| Formula | Case | Theory | Remark | Result |
|---|---|---|---|---|
| amorphous Al2O3 with 7.2 OH groups/nm² | Cl atom (bonded to Zr, and to Al of the surface) of intact adsorbed ZrCl4, coverage = 0.90/nm2 | r2SCAN on r2SCAN+rVV10 geometries | one small patch, and a learned potential made the glass; the surface is metastable, as it has a lower form; a bond of the surface opens | ground-state QTAIM charge of Cl -0.74 e; Bader charge on Cl in the core-hole state, including the charge of the hole 0.01 e; adsorbate Bader electron gain in the core-hole state (overstates charge transfer) 0.15 |
| NH2/NH-terminated β-Si3N4(0001) with 6.0 NH2 nm⁻² and 6.0 NH nm⁻² | Cl atom (bonded to Ga; accepting an H bond from N; one of 3 alike) of intact adsorbed GaCl3, coverage = 0.67/nm2 | r2SCAN on r2SCAN+rVV10 geometries | - | ground-state QTAIM charge of Cl -0.62 e; Bader charge on Cl in the core-hole state, including the charge of the hole 0.10 e; adsorbate Bader electron gain in the core-hole state (overstates charge transfer) 0.13; initial-state Cl 2p3/2 CLS range over like atoms (max − min) 0.19 eV |
| Si(100)-(2×1), with one H on each dimer atom | Cl atom (in ClOS; bonded to S) of reacted SOCl2 (split into ClOS (on Si) and Cl (on Si)), coverage 0.85 per nm² | r2SCAN on r2SCAN+rVV10 geometries | other products may be lower | ground-state QTAIM charge of Cl -0.28 e |
| Ru(0001), with a quarter layer of O in hcp hollows (2×2) | Cl atom (in ClMoO2; bonded to Mo) of reacted MoO2Cl2 (split into ClMoO2 (on O and Ru) and Cl (on Ru)), coverage 0.99 per nm² | r2SCAN on r2SCAN+rVV10 geometries | other products may be lower | ground-state QTAIM charge of Cl -0.48 e; Bader charge on Cl in the core-hole state, including the charge of the hole 0.04 e; adsorbate Bader electron gain in the core-hole state (overstates charge transfer) 0.79 |
| bare monoclinic-phase HfO2 (-111) substrate | Cl atom (in Cl2Hf; bonded to Hf) of the adsorbed product of the step HfCl3* → HfCl2* + Cl* (earlier: HfCl4 dissociates at its bond to Cl), coverage = 0.76/nm2 | r2SCAN on r2SCAN+rVV10 geometries | the product may have lower forms | ground-state QTAIM charge of Cl -0.62 e; Bader charge on Cl in the core-hole state, including the charge of the hole 0.12 e; adsorbate Bader electron gain in the core-hole state (overstates charge transfer) 0.28 |
| bare Al(111) | Cl atom (in Cl2MoO2; bonded to Mo, and to Al of the surface) of reacted MoO2Cl2 (split into ClMo (on Al), 2 × O (on Al) and Cl (on Al)), coverage 0.91 per nm² | r2SCAN on r2SCAN+rVV10 geometries | other products may be lower | ground-state QTAIM charge of Cl -0.79 e; Bader charge on Cl in the core-hole state, including the charge of the hole -0.07 e; adsorbate Bader electron gain in the core-hole state (overstates charge transfer) 0.59 |
| (111)-oriented CoSi2 with a bare surface ending in the atomic planes Si, Co, Si | Cl atom (bonded to Hf, and to Si of the surface; one of 2 alike) of intact adsorbed HfCl4, coverage = 0.91/nm2 | r2SCAN on r2SCAN+rVV10 geometries | at best metastable, as a reacted form is lower | ground-state QTAIM charge of Cl -0.67 e; Bader charge on Cl in the core-hole state, including the charge of the hole -0.06 e; adsorbate Bader electron gain in the core-hole state (overstates charge transfer) 0.48 |
| bare Cu(111) | Cl atom (bonded to Ta) of intact adsorbed TaCl5, coverage 1.14 per nm² | r2SCAN on r2SCAN+rVV10 geometries | a charge-transfer final state, so the main line may lie higher | Bader charge on Cl in the core-hole state, including the charge of the hole 0.02 e; adsorbate Bader electron gain in the core-hole state (overstates charge transfer) 0.95 |
| clean NiSi(010) slab (Miller indices referred to the Pnma cell with b shortest) | Cl atom (bonded to Si) of intact adsorbed SiCl4, coverage = 0.89/nm2 | r2SCAN on r2SCAN+rVV10 geometries | the thin slab distorts; the surface is metastable, as it has a lower form; at best metastable, as a reacted form is lower; a charge-transfer final state, so the main line may lie higher | Bader charge on Cl in the core-hole state, including the charge of the hole -0.04 e; adsorbate Bader electron gain in the core-hole state (overstates charge transfer) 0.62 |
| adsorbate-free W(110) | Cl atom (bonded to Si, and to W of the surface; one of 3 alike) of intact adsorbed SiHCl3, coverage = 0.88/nm2 | r2SCAN on r2SCAN+rVV10 geometries | at best metastable, as a reacted form is lower | ground-state QTAIM charge of Cl -0.77 e; Bader charge on Cl in the core-hole state, including the charge of the hole -0.17 e; adsorbate Bader electron gain in the core-hole state (overstates charge transfer) 0.53; initial-state Cl 2p3/2 CLS range over like atoms (max − min) 0.07 eV |
| bare Si0.5Ge0.5(100) slab with surface dimers buckled in a p(2 × 2) pattern | Cl atom (bonded to Si of the surface) of reacted HCl (split into Cl (on Si) and H (on Ge)), coverage = 0.82/nm2 | r2SCAN on r2SCAN+rVV10 geometries | one random arrangement of the alloy; other products may be lower | ground-state QTAIM charge of Cl -0.76 e; Bader charge on Cl in the core-hole state, including the charge of the hole -0.03 e; adsorbate Bader electron gain in the core-hole state (overstates charge transfer) 0.26 |
| bare Mo(110) | Cl atom (bonded to Mo, and to 3 Mo of the surface) of intact adsorbed MoO2Cl2, coverage 0.89 per nm² | r2SCAN on r2SCAN+rVV10 geometries | partly dissociated, with a bond stretched by over 18%; at best metastable, as a reacted form is lower | ground-state QTAIM charge of Cl -0.64 e; Bader charge on Cl in the core-hole state, including the charge of the hole -0.12 e; adsorbate Bader electron gain in the core-hole state (overstates charge transfer) 0.61 |
| bare RuAl(110) | Cl atom (bonded to Si, and to Ru of the surface; one of 4 alike) of intact adsorbed Si2Cl6, coverage 1.00 per nm² | r2SCAN on r2SCAN+rVV10 geometries | at best metastable, as a reacted form is lower | ground-state QTAIM charge of Cl -0.74 e; Bader charge on Cl in the core-hole state, including the charge of the hole -0.17 e; adsorbate Bader electron gain in the core-hole state (overstates charge transfer) 0.66 |
| bare a-InGaZnO4 surface | Cl atom (bonded to Cl, and to O of the surface) of intact adsorbed Cl2, coverage = 0.86/nm2 | r2SCAN on r2SCAN+rVV10 geometries | one small patch, and a learned potential made the glass; partly dissociated, with a bond stretched by over 18%; at best metastable, as a reacted form is lower; less sure, as electrons probably drifted into a level that the hole pulls down | Bader charge on Cl in the core-hole state, including the charge of the hole 0.35 e; adsorbate Bader electron gain in the core-hole state (overstates charge transfer) 0.50 |
| bare Ir(111) | Cl atom (bonded to 3 Ir of the surface) of the adsorbed product of the step MoO2Cl2 → MoO2Cl* + Cl*, coverage 0.98 per nm² | r2SCAN on r2SCAN+rVV10 geometries | the product may have lower forms | ground-state QTAIM charge of Cl -0.34 e; Bader charge on Cl in the core-hole state, including the charge of the hole 0.02 e; adsorbate Bader electron gain in the core-hole state (overstates charge transfer) 0.69 |
| am-SiO2 with a surface concentration of 4.1 Si-CH3 moieties per nm² | Cl atom (bonded to Si of the surface) of reacted HfCl4 (split into Cl3Hf (on O) and Cl (on Si)), coverage = 0.69/nm2 | r2SCAN on r2SCAN+rVV10 geometries | one small patch, and a learned potential made the glass; other products may be lower | ground-state QTAIM charge of Cl -0.76 e; Bader charge on Cl in the core-hole state, including the charge of the hole 0.03 e; adsorbate Bader electron gain in the core-hole state (overstates charge transfer) 0.18 |
| bare NiAl(110) | Cl atom (in Cl3MoO; bonded to Mo, and to Al of the surface; Cl-Mo 2.42 Å, Cl-surface Al 2.39 Å; one of 2 alike) of reacted MoOCl4 (split into Cl3MoO (on Al and Ni) and Cl (on Al and Ni)), coverage 1.08 per nm² | r2SCAN on r2SCAN+rVV10 geometries | other products may be lower | ground-state QTAIM charge of Cl -0.69 e; Bader charge on Cl in the core-hole state, including the charge of the hole -0.09 e; adsorbate Bader electron gain in the core-hole state (overstates charge transfer) 0.63; initial-state Cl 2p3/2 CLS range over like atoms (max − min) 0.09 eV |
| adsorbate-free Rh(111) | Cl atom (bonded to 3 Rh of the surface) of the adsorbed product of the step MoO2Cl2 → MoO2Cl* + Cl*, coverage = 1.01/nm2 | r2SCAN on r2SCAN+rVV10 geometries | the product may have lower forms | ground-state QTAIM charge of Cl -0.38 e; Bader charge on Cl in the core-hole state, including the charge of the hole 0.01 e; adsorbate Bader electron gain in the core-hole state (overstates charge transfer) 0.67 |